{"compound": "the reaction AlClI3* → AlI3* + Cl* on Al/Cu-terminated η2-CuAl(001) (axes b < c < a)", "method": "harmonic transition-state theory on r2SCAN+rVV10//rev-vdW-DF2", "remark": "the same calculation in rev-vdW-DF2 missed its lab check on barriers", "log10 of the forward rate constant in s⁻¹ at 200 °C": 12.1, "log10 of the forward rate constant in s⁻¹ at 300 °C": 12.2, "log10 of the forward rate constant in s⁻¹ at 400 °C": 12.2, "log10 of the reverse rate coefficient in s⁻¹ per surface site at 300 °C, for unit coverages of the reacting species": 11.3}
{"compound": "elementary step Mo(cyclo[C(CH₂)CHCHCHCHCH])(ads) → Mo(ads) + cyclo[C(CH₂)CHCHCHCHCH](ads) on the Mo(110) surface", "method": "harmonic transition-state theory on r2SCAN+rVV10//rev-vdW-DF2", "remark": "the same calculation in rev-vdW-DF2 missed its lab check on barriers; an adsorbate's ring lies on the surface, and has nearly left its metal", "log10 of the forward rate constant in s⁻¹ at 200 °C": 5.8, "log10 of the forward rate constant in s⁻¹ at 300 °C": 7.0, "log10 of the forward rate constant in s⁻¹ at 400 °C": 7.9}
{"compound": "reaction Al(N(CH3)2)(Cp)* → Al(N(CH3)2)* + (Cp)* on Al-terminated D023-ZrAl3(110)", "method": "harmonic transition-state theory on rev-vdW-DF2", "remark": "this method missed its lab check on barriers", "log10 of the forward rate constant in s⁻¹ at 200 °C": 7.4, "log10 of the forward rate constant in s⁻¹ at 300 °C": 8.4, "log10 of the forward rate constant in s⁻¹ at 400 °C": 9.1, "log10 of the reverse rate coefficient in s⁻¹ per surface site at 300 °C, for unit coverages of the reacting species": 11.8}
{"compound": "the reaction Cu(hfac)(cod)* → Cu(hfac)* + cod* on Al-terminated θ-CuAl2(001) precovered with 21.9 Cu per nm²", "system": "1.83 nm² cell, cod: 1,5-cyclooctadiene, hfac: hexafluoroacetylacetonate", "method": "harmonic transition-state theory on optB88-vdW//rev-vdW-DF2", "remark": "the same calculation in rev-vdW-DF2 missed its lab check on clean surfaces' barriers; the surface itself rearranges; the layer rearranges into a lower form than its reference; an adsorbed state may be short-lived; it may split as it lands; the barrier may be far too high, as the path may not begin at the reactant's lowest pose; counts from the reactant's rearranged layer; the top may be too high, as its layer is in a higher form than the reactant's; the layer is metastable; only an estimate, as no saddle converged; may be too fast, as any rise to the separated fragments isn't counted", "log10 of the forward rate constant in s⁻¹ at 200 °C": 7.4, "log10 of the forward rate constant in s⁻¹ at 300 °C": 8.3, "log10 of the forward rate constant in s⁻¹ at 400 °C": 8.9}
{"compound": "loss of one H atom from adsorbed RhH(CO)₄ to the Rh(111) surface, leaving Rh(CO)₄* and H*, at a NH precoverage of 6.0 per nm²", "system": "surface cell area 1.01 nm²", "method": "harmonic transition-state theory on r2SCAN+rVV10//rev-vdW-DF2", "remark": "the same calculation in rev-vdW-DF2 missed its lab check on clean surfaces' barriers; a bond is so stretched that an adsorbate may be little more than its pieces; the layer rearranges into a higher form than its reference, and a lower one may exist; an adsorbed state may be short-lived; it may split as it lands; the slab's lower magnetic state isn't used; may be too fast, as any rise to the separated fragments isn't counted", "log10 of the forward rate constant in s⁻¹ at 200 °C": 13.0, "log10 of the forward rate constant in s⁻¹ at 300 °C": 13.0, "log10 of the forward rate constant in s⁻¹ at 400 °C": 12.9}
{"compound": "the reaction RuCl4* + AlCl3* → AlCl4* + RuCl3* on Al/Ru-terminated RuAl(110)", "method": "harmonic transition-state theory on optB88-vdW//rev-vdW-DF2", "remark": "the same calculation in rev-vdW-DF2 missed its lab check on barriers; close to its periodic image, so may depend on the cell's size; only an estimate, as no saddle converged; further bonds break past the saddle", "log10 of the forward reaction rate per site in s⁻¹ at unit coverages and 200 °C": 4.8, "log10 of the forward reaction rate per site in s⁻¹ at unit coverages and 300 °C": 6.3, "log10 of the forward reaction rate per site in s⁻¹ at unit coverages and 400 °C": 7.4, "log10 of the reverse rate coefficient in s⁻¹ per surface site at 300 °C, for unit coverages of the reacting species": 12.9}
{"compound": "splitting of surface-bound SiH₂I₂ into surface-bound SiH₂I and I on the Co/Si-terminated (100) face of CoSi already carrying 20.5 adsorbed cobalt atoms per square nanometer", "system": "surface cell area 1.17 nm²", "method": "harmonic transition-state theory on r2SCAN+rVV10//rev-vdW-DF2", "remark": "the same calculation in rev-vdW-DF2 missed its lab check on clean surfaces' barriers; the energy of spin polarization is rev-vdW-DF2's; an adsorbed state may be short-lived; it may split as it lands; the slab's lower magnetic state isn't used; further bonds break past the saddle", "log10 of the forward rate constant in s⁻¹ at 200 °C": 12.0, "log10 of the forward rate constant in s⁻¹ at 300 °C": 12.1, "log10 of the forward rate constant in s⁻¹ at 400 °C": 12.2}
{"compound": "Ni(CH₂CHCH₂)₂* → Ni(CH₂CHCH₂)(CH₂CCH₂)* + H* step on Si-terminated NiSi₂(111) at a N(CH₃)₂ precoverage of 2.6 nm⁻²", "system": "surface cell area 1.15 nm²", "method": "harmonic transition-state theory on r2SCAN+rVV10//rev-vdW-DF2", "remark": "the same calculation in rev-vdW-DF2 missed its lab check on clean surfaces' barriers; the barrier may be too low, as DFT didn't follow the whole path; may be too fast, as any rise to the separated fragments isn't counted", "log10 of the forward rate constant in s⁻¹ at 200 °C": -1.9, "log10 of the forward rate constant in s⁻¹ at 300 °C": 0.9, "log10 of the forward rate constant in s⁻¹ at 400 °C": 2.9, "decadic logarithm of the reactive sticking coefficient at 300 °C in the absence of blocking by the layer": 0.0}
{"compound": "*SiHF → *SiF + *H over Pt(111)", "method": "harmonic transition-state theory on r2SCAN+rVV10//rev-vdW-DF2", "remark": "the same calculation in rev-vdW-DF2 missed its lab check on barriers; the saddle is mainly another motion than the bond's breaking", "log10 of the forward rate constant in s⁻¹ at 200 °C": 12.2, "log10 of the forward rate constant in s⁻¹ at 300 °C": 12.3, "log10 of the forward rate constant in s⁻¹ at 400 °C": 12.3, "log10 of the reverse rate coefficient in s⁻¹ per surface site at 300 °C, for unit coverages of the reacting species": 2.8}
{"compound": "reaction TiCl₄* + H* -> TiCl₃* + HCl* on aluminum-terminated Al₃Ti(110) precovered with 17.1 H/nm²", "system": "surface cell area 1.4 nm²", "method": "harmonic transition-state theory on rev-vdW-DF2", "remark": "this method missed its lab check on clean surfaces' barriers; an adsorbed state may be short-lived; the barrier may be far too high, as the path may not begin at the reactant's lowest pose; the surface itself rearranges; the layer rearranges into a higher form than its reference, and a lower one may exist; the search may have missed a lower arrangement of the layer; may be too fast, as any rise to the separated fragments isn't counted", "log10 of the forward reaction rate per site in s⁻¹ at unit coverages and 200 °C": -12.1, "log10 of the forward reaction rate per site in s⁻¹ at unit coverages and 300 °C": -7.7, "log10 of the forward reaction rate per site in s⁻¹ at unit coverages and 400 °C": -4.6}
{"compound": "RhCl(CO)₂* → Rh(CO)₂* + Cl* on Al/Rh-terminated RhAl(110) with 3.0 preadsorbed CH₃CH(CH₂)CH₃ per nm²", "system": "surface cell area 1.01 nm²", "method": "harmonic transition-state theory on rev-vdW-DF2", "remark": "this method missed its lab check on clean surfaces' barriers; may be too fast, as any rise to the separated fragments isn't counted", "log10 of the forward rate constant in s⁻¹ at 200 °C": 12.6, "log10 of the forward rate constant in s⁻¹ at 300 °C": 12.8, "log10 of the forward rate constant in s⁻¹ at 400 °C": 13.0, "decadic logarithm of the reactive sticking coefficient at 300 °C in the absence of blocking by the layer": 0.0}
{"compound": "reaction Ni(EtCp)2* → Ni(cyclo[C(CHCH3)CHCHCHCH])(EtCp)* + H* on Ni/Si-terminated NiSi(111) precovered with 2.6 Si per nm²", "system": "surface cell area 1.54 nm²", "method": "harmonic transition-state theory on optB88-vdW//rev-vdW-DF2", "remark": "the same calculation in rev-vdW-DF2 missed its lab check on clean surfaces' barriers; may be too fast, as any rise to the separated fragments isn't counted", "log10 of the forward rate constant in s⁻¹ at 200 °C": 4.1, "log10 of the forward rate constant in s⁻¹ at 300 °C": 5.8, "log10 of the forward rate constant in s⁻¹ at 400 °C": 7.0, "log10 γ at 300 °C, γ = reaction probability per gas-surface collision": 0.0}